Simulation summary

Calculations on the recoil ejection of N from the surface of rearranged form of bare β-Si3N4(0001) (kick 25° from the outward normal at a random open azimuth to the N atom, which has 2 N-Si bonds to the surface and is outermost, 1.50 nm² cell at 0 K, one trajectory after a recoil of 9.981 eV) with r2SCAN molecular dynamics yield an out-of-plane kinetic energy of the nitrogen atom at 5.5 fs of 6.65 eV, an out-of-plane kinetic energy of the nitrogen atom at 10.93 fs of 3.77 eV, an out-of-plane kinetic energy of the nitrogen atom at 19.22 fs of 1.77 eV, an out-of-plane kinetic energy of the nitrogen atom at 32.82 fs of 0.68 eV and an out-of-plane kinetic energy of the nitrogen atom at 53.47 fs of 0.22 eV.